DFT results

InAl7N8 in Cm, Na on Al's site, an ordered alloy, on the 2a site with 4 N neighbours at a mean 1.91 Å by DD-RSH-CAM (remark: this charge state isn't settled) -> nearest-neighbour Na–N distance, charge state -2 2.20 Å, sodium displacement from the lattice site in the -2 charge state 0.04 Å
a-SiO2 (1.4 free OH nm⁻²), etch step (*O)3Si(OH) + HF(g) → (*O)3SiF + H2O(g) (HF replacing OH), at the Si that starts bonded to O at 1.62, O at 1.63, O at 1.65 and O at 1.66 Å, whose 1.62 Å bond breaks, 1.45 nm² cell by RPBE//r2SCAN+rVV10 (remark: not checked against measurements; one patch of a glass that a learned potential made; one site of one small amorphous model; the surface is metastable, as it has a lower form) -> adsorption energy ΔE_ads of the unreacted species (more negative = more strongly bound) -0.17 eV, ΔE (separated reactants → separated products) -0.43 eV, adsorbed product complex energy with respect to the isolated reactants 0.19 eV, desorption energy of the gas-phase product -0.63 eV
one Cu atom coadsorbed with 0.25 monolayer of N on Ru(0001) by PBEsol (remark: the added element's arrangement is assumed) -> shortest distance to an N atom at the transition state of the lowest-barrier hop 2.32 Å, elevation above the unadsorbed surface's outermost atom at the activated state of the easiest hop 0.92 Å, QTAIM (Bader) charge at the saddle point of the lowest-barrier hop 0.27 e, size of the adatom's Hirshfeld spin moment at the activated state of the easiest hop 0.00 μ_B
gas-phase dissociative electron attachment e⁻ + B(CH2Ph)Cl2 → BCl2⁻ + CH2Ph by r2SCAN-D4//ωB97X-D3(BJ) (remark: not checked against measurements) -> Eth (thermochemical, 0 K) 2.46 eV
hydrogen-terminated InN(0001) surface, reaction SiH4(g) + H* → SiH3* + H2(g) (exchange with a surface group; the molecule's Si atom gives one of its own H atoms to the leaving group, and takes the surface's) at a surface In atom, H on three top atoms in four, 1.30 nm² cell by r2SCAN+rVV10 (remark: not checked against measurements; the saddle covers only part of the step) -> Ea from the adsorbed state 0.89 eV, transition-state energy relative to the separated reactants 0.39 eV, backward barrier from the adsorbed products 0.93 eV
amorphous Ga2O3, Ga atom (bonded to 6 O at 1.87 to 2.13 Å), defect-free, quenched sample 4 by LAK on r2SCAN geometries (remark: such values missed their lab check; a learned potential made the glass) -> NQCC C_Q for Ga-71 -12.9 MHz
monoclinic hafnium(IV) oxide in #14, N interstitial (N_{i}), charge -1, at a 3-fold site of O, C1 symmetry, local vibrational mode: the only one, mainly a stretch of O-N by HSE06 at r2SCAN's lattice (remark: its lab check passed, but had no case like this; the structure may be metastable in r2SCAN) -> harm. freq. 942 1/cm
tetragonal ZrO2:Y,Mo (P42/nmc, 12.5% Y and 6.25% Mo relative to all cations), stress-free, one quasi-random Zr26Y4Mo2O64 cell by r²SCAN (remark: the same calculation in r2SCAN+rVV10 missed its lab check) -> ΔE vs. Pca2_1 -26.1 meV per formula unit
intact O2 molecule in the interstitial space of amorphous In–Ga–Zn oxide (In/Ga/Zn = 2/1/1), at a site beside a void where it rests at charge 0 as a triplet O2 molecule, with O bonded to no metal, and O bonded to Zn at 2.49 Å by HSE06 (relaxed in HSE06) (remark: a learned potential made the glass; not checked against measurements, and a related check on crystals missed; one site in one model; includes a lasting rearrangement of the glass) -> effective correlation energy U 0.03 eV
W(110) (clean surface), Si atom (in SiH; bonded to H, and to 3 W of the surface; one of 2 alike) of reacted Si2H6 (split into 2 × SiH3 (on W)), coverage 0.88 per nm² by PBEsol ΔSCF on r2SCAN+rVV10 geometries (remark: not checked against measurements; other products may be lower) -> Si 2p3/2 core-electron binding energy shift (ΔCEBE) from Si attached to 3 H and another Si in an isolated Si2H6 molecule, with the adsorbate-free slab's work function added -1.85 eV
a-Si2N2O, reaction Si-O + HF → Si-F + H-O of one molecule with one Si-O bond, at one 1.61 Å bond picked as typical, with the attacked Si bonded to 3 O and 1 N, and the leaving O to 2 Si at an angle of 122° to the bond by r2SCAN+rVV10 (remark: not checked against measurements; a learned potential made the glass) -> energy of the pre-reaction complex relative to the gas-phase molecule and the bare glass -0.43 eV
Si-Si scission by H2O(l) (Si model cluster: SiH2(OH)-SiH3), 3 further explicit waters, in pure water, direct path with no adduct by LC-ωPBE-D3(BJ)/SMD//B3LYP-D4 (remark: this method missed its lab check) -> complexation free energy at 25 °C (reactant complex minus separated reactants) 13.5 kJ/mol, relative Gibbs free energy of transition state 1 at 25 °C (Si–O bond making, Si–Si bond breaking and H transfer, separated reactants = 0) 117.7 kJ/mol, relative Gibbs energy ΔG of the intermediate (bond cleaved, incoming group bound to the central atom, 25 °C, separated reactants as zero) 95.5 kJ/mol, ΔG of the product complex vs. separated reactants (25 °C) -82.2 kJ/mol
TiN (100), bare, reaction [C4H9S]* + TiCl4 → Cl* + [C4H9S]TiCl3 at a full inhibitor layer of butanethiol (bound by BuSH → C4H9S* + ½ H2; 5.6 per nm²), less one molecule per cell,, 1.78 nm² cell by optB88-vdW//r2SCAN+rVV10 (remark: not checked against measurements; the reference layer relaxed to a lower form) -> ΔE_rxn (separated reactants → separated products) 0.65 eV
(10-10)-oriented trigonal Ni2Al3 surface in #164, outer planes as cut: Al/AlNi/AlNi/Al at depths of 0.0/1.2/2.3/3.5 Å, axes: 4.0 × 4.0 × 4.9 Å by optB88-vdW//rev-vdW-DF2 (remark: not checked against measurements) -> work function Φ 4.13 eV
amorphous In2O3, In atom (bonded to 5 O; 3.64 Å from the defect) at interstitial H (charge +1; as a hydroxyl; nearest metals In at 2.9 Å, In at 2.9 Å, In at 2.9 Å, In at 3.1 Å and In at 3.1 Å) by r²SCAN (remark: such values missed their lab check, which had only other elements; a learned potential made the glass) -> nuclear quadrupole interaction constant C_Q(¹¹⁵In) 104 MHz, ηQ 0.52
a-Si3N4 with 4.3 NH2/nm² and 4.3 NH/nm², tricarbonyl(1,3-cyclohexadiene)ruthenium adsorbed on a full inhibitor layer of butanal (bound by butanal → C4H8O*; 0.9 per nm²), 1.16 nm² cell, gas at 10 Pa by transition-state theory on HSE06-D3(BJ)//r2SCAN+rVV10 (remark: not checked against measurements; one patch of a glass that a learned potential made; the slab has a lower form; with estimated vibrations) -> lg θeq for molecular adsorption at 250 °C, with no reactions considered -6.3